## nitrided SiO2 on Si(110), Si atom (bonded to 1 O at 1.64 Å and 3 Si at 2.35 to 2.38 Å; bonded to the added O; 1.1 Å into the Si from the interface) at an N dangling bond (backed by two Si) with O in place of the N (charge 0; 0.1 Å into the amorphous SiO2 from the interface) in a stack
HSE06 ΔSCF results
remark: atoms' shifts narrowly missed their lab check; one small model of the interface; the frozen core made Si's shifts 12% too large in test molecules
Si 2p CLS vs. the same atom with the defect absent: 0.46 eV

## SiO2 on Si3N4, Si atom (bonded to 3 N at 1.74 to 1.77 Å and 1 Se at 2.19 Å; bonded to the added Se; 6.0 Å into the amorphous Si3N4 from the other interface) at an N dangling bond (backed by two Si) with Se in place of the N (charge 0; 5.6 Å into the amorphous Si3N4 from the interface) in a stack
r2SCAN ΔSCF on HSE06 geometries results
remark: atoms' shifts narrowly missed their lab check; one small model of the interface; the frozen core made Si's shifts 12% too large in test molecules
Si 2p CLS vs. the same atom with the defect absent: -0.35 eV

## HfO₂/Si(001), Si atom (bonded to 1 P at 2.33 Å and 3 Si at 2.37 to 2.42 Å; bonded to the added P; 1.6 Å into the Si from the interface) at a Si dangling bond (backed by two Si and one O) with P in place of the Si (charge 0; 0.4 Å into the Si from the interface) in a stack
PBEsol ΔSCF on HSE06 geometries results
remark: atoms' shifts narrowly missed their lab check; one small model of the interface; the frozen core made Si's shifts 12% too large in test molecules
Si 2p CLS vs. the same atom with the defect absent: 0.24 eV
Si 2p ΔBE, initial-state part (with defect minus without, same atom): 0.29 eV
final-state component of the Si 2p CLS vs. the same atom in the defect-free cell: -0.05 eV

## heterostructure of SiO₂ on 4H-SiC with (112̄0) substrate orientation, Si atom (bonded to 2 O at 1.63 to 1.77 Å and 2 C at 1.86 to 1.88 Å; 3.2 Å from the defect's centre; 0.7 Å into the 4H-SiC from the interface) at a Si vacancy (charge +1; spin moment 1 μB; 0.7 Å into the 4H-SiC from the interface) in a stack
r2SCAN ΔSCF on HSE06 geometries results
remark: atoms' shifts narrowly missed their lab check; one small model of the interface; the mean of any spin-split line; includes a wider rearrangement of the stack; atoms move off their sites; the frozen core made Si's shifts 12% too large in test molecules
Si 2p XPS chemical shift from the mean binding energy in the defect-free 4H-SiC interior: 2.22 eV

## layer of (001)-oriented m-HfO₂ with an amorphous SiO₂ underlayer, Si atom (bonded to 4 O at 1.60 to 1.64 Å; 7.7 Å from the defect's centre; 4.8 Å into the amorphous SiO2 from the other interface) at interstitial H (charge +1; 1.3 Å into the amorphous SiO2 from the interface) in a stack
PBEsol ΔSCF on HSE06 geometries results
remark: atoms' shifts narrowly missed their lab check; one small model of the interface; the frozen core made Si's shifts 12% too large in test molecules
Si 2p CLS vs. the same atom with the defect absent: 0.16 eV
Si 2p ΔBE, initial-state part (with defect minus without, same atom): 0.16 eV
final-state component of the Si 2p CLS vs. the same atom in the defect-free cell: 0.00 eV

## C-type yttria, Si-F pair (Si_Y–F_O), charge +2, on the Y site with 6 O at 2.25 to 2.33 Å, atom: Si with 4 O at 1.68 to 1.69 Å, part of the defect
r2SCAN ΔSCF results
remark: such values missed their lab check; the frozen core may make Si's shifts 10 to 20% too large
Si 2p core-level shift with respect to Si_Y in the +1 charge state: 0.23 eV
initial-state term of ΔEB(Si 2p) (reference: Si on the Y site, defect charge +1): 0.22 eV
final-state screening term in ΔEB(Si 2p) relative to Si_Y(q = +1): 0.01 eV

## SiO2 on Si0.75Ge0.25(110) strained to Si, Si atom (bonded to 4 O at 1.57 to 1.74 Å; 2.3 Å from the defect's centre; 2.3 Å into the amorphous SiO2 from the interface) at interstitial H (charge +1; 1.2 Å into the amorphous SiO2 from the interface) in a stack
HSE06 ΔSCF results
remark: atoms' shifts narrowly missed their lab check; one small model of the interface; the frozen core made Si's shifts 12% too large in test molecules; includes this model's interface dipole
Si 2p binding energy minus its average over interior sites of the Si₀.₇₅Ge₀.₂₅ without the defect: 4.84 eV

## ordered Hf₀.₅Zr₀.₅O₂ in No. 7, Si-Sc pair (Si_Hf–Sc_Hf), polar orthorhombic phase, Hf and Zr in alternate (001) planes, charge -1, atom: Si with 4 O at 1.65 to 1.69 Å, part of the defect
r2SCAN ΔSCF results
remark: such values missed their lab check; the frozen core may make Si's shifts 10 to 20% too large
Si 2p core-level shift with respect to Si_Hf in the 0 charge state: -0.25 eV
initial-state term of ΔEB(Si 2p) (reference: Si on the Hf site, defect charge 0): -0.14 eV
final-state screening term in ΔEB(Si 2p) relative to Si_Hf(q = 0): -0.11 eV